Computed values

single-layer WSe2 with an amorphous HfO2 overlayer, O atom (bonded to 1 H at 0.96 Å and 2 Hf at 2.13 to 2.14 Å; 3.3 Å from the defect's centre; 1.5 Å into the amorphous HfO2 from the interface) at interstitial H (charge +1; 1.7 Å into the amorphous HfO2 from the interface) in a stack by PBEsol ΔSCF on HSE06+D3(BJ) geometries (remark: atoms' shifts narrowly missed their lab check; one small model of the interface; includes a wider rearrangement of the stack) => core-level shift (CLS) of O 1s from its mean binding energy inside the pristine (defect-free) amorphous HfO2 1.66 eV, O 1s binding energy shift due to initial-state effects, relative to the line averaged over the interior of the amorphous HfO2 before the defect is introduced 1.01 eV, O 1s binding energy shift arising from final-state effects, relative to the average line inside the amorphous HfO2 in the absence of the defect 0.65 eV
sinoite (disilicon dinitride oxide), Bi dopant on a Si site, charge 0, spin 1/2, about C1 symmetry, nucleus: N with 2 Si at 1.69 to 1.70 Å and 1 Bi at 2.12 Å, 3.46 Å from the atom with the most spin by HSE => ¹⁴N HFC principal value Aii (lowest in magnitude) 18.8 MHz, nitrogen-14 hyperfine interaction tensor eigenvalue with the middle absolute value 18.9 MHz, A(¹⁴N) principal value (largest in magnitude) 29.9 MHz, core contribution to A_iso(¹⁴N) -3.12 MHz
polar orthorhombic (Pca21) Hf0.5Zr0.5O2 with Ba on 3.12% of the cation sites and W on 3.12% of the cation sites, stress-free, one quasi-random Hf15Zr15BaWO64 cell, uniform polarization reversal through the tetragonal structure by HSE06 on r2SCAN+rVV10 geometries (remark: the tetragonal structure is no minimum here, so the path may pass by others) => calculated band gap (at the transition state) 4.21 eV
amorphous Ga-Zn oxide (Ga:Zn = 5:1), O atom (neighbours Ga at 1.85 Å (which has 4 O), Ga at 1.88 Å (4 O), Ga at 1.93 Å (4 O); 2.43 Å from the defect) at an O vacancy (charge +2; the missing O was bonded to 3 Ga; nearest metals Ga at 2.0 Å, Ga at 2.1 Å, Ga at 2.7 Å, Ga at 2.7 Å and Zn at 3.2 Å) by LAK on r2SCAN geometries (remark: such values missed their lab check; a learned potential made the glass) => ¹⁷O NMR quadrupolar coupling parameter C_Q 6.61 MHz, EFG tensor asymmetry 0.44